DFT results

Q: What does WC give for CaCuF6 [C2/m, No. 12] (remark: doubtful: the run may have ended in a false, metastable or unconverged electronic or spin state)?
A: The net magnetic moment μ is 0.00 μB/atom.

Experiment gives Al (Fm-3m) a Poisson's ratio of 0.34 (bulk), a longitudinal speed of sound of 6.4 km/s (plate (bulk) velocity) and a transverse speed of sound of 3040 m/s (298 K, rolled).
Q: What does DFT (LDA) give for hcp aluminum?
A: The single-crystal elastic constant C13 is 58.49 GPa, the single-crystal elastic constant C33 is 126.8 GPa, the single-crystal elastic constant C44 is 15.91 GPa, the isotropic Poisson ratio (VRH) is 0.362, the isotropic aggregate V_P is 6.482 km s⁻¹ and the aggregate shear-wave velocity V_S is 3.018 km s⁻¹.

Task: estimate the r2SCAN+rVV10 result for MnTe5F [P-1, No. 2].
Answer: density of electronic states g(E) within roughly 0.2 eV on either side of the Fermi level 0.296 states/eV per atom, spin polarisation of the electronic states near the Fermi level 43.64 % and maximum spin magnetic moment on a single atom 4.267 μ_B

Q: What does DFT-HSE06 give for CaLaAgS2Se [Cmcm, No. 63]?
A: The calculated VBM–CBM gap is 2.58 eV.